Calculated properties

Crystal	Functional	Remark	Result
a-Si0.83Al0.09B0.08O0.958N0.638	r2SCAN+rVV10	a learned potential made the glass	mass density (ρ) 2.606 g/cm3; modulus of elasticity in tension 137 GPa; average cation coordination number 3.91; mean nearest-neighbour bond distance 1.674 angstrom; ΔEf -2.08 eV/atom
a-Ge6Si6As31Se57	r2SCAN with HSE06's shift	a learned potential made the glass	refractive index at 1550 nm 2.668
a-Hf0.87Si0.13O1.195N0.537	DFT-r2SCAN	a learned potential made the glass	zero-frequency dielectric constant 21.6
amorphous 75SiO2·25ZrO2	DFT-r2SCAN	a learned potential made the glass	zero-frequency dielectric constant 5.86
amorphous 62.3Y2O3·26.4Nb2O5·11.3TiO2	r2SCAN+rVV10	a learned potential made the glass	mass density (ρ) 5.137 g/cm3; modulus of elasticity in tension 111 GPa; average cation coordination number 6.43; mean nearest-neighbour bond distance 2.208 angstrom; ΔEf -3.55 eV/atom
amorphous 58TiO2·37HfO2·5GeO2	DFT-r2SCAN	a learned potential made the glass	zero-frequency dielectric constant 22.7
amorphous 77.1SiO2·6.7La2O3·11.2CaO·5Li2O	r2SCAN with HSE06's shift	a learned potential made the glass	refractive index at 633 nm 1.598
a-Ga19Sb28Te53	DFT-r2SCAN	a learned potential made the glass	zero-frequency dielectric constant 32.6
amorphous Ge34Sb33Te33	r2SCAN with HSE06's shift	a learned potential made the glass	refractive index at 1550 nm 5.161
a-Si0.95Al0.05O1.18N0.53	a learned potential	-	mass density (ρ) 2.566 g/cm3; total atom concentration 77.07 atoms/nm³; average cation coordination number 4.001
amorphous Ta93Zn7 oxide	r2SCAN with HSE06's shift	a learned potential made the glass	calculated Eg (Tauc) 4.61 eV; refractive index at 633 nm 2.127
a-Si0.94Al0.06O0.537N0.955	r2SCAN with HSE06's shift	a learned potential made the glass	calculated Eg (Tauc) 4.84 eV; refractive index at 633 nm 1.876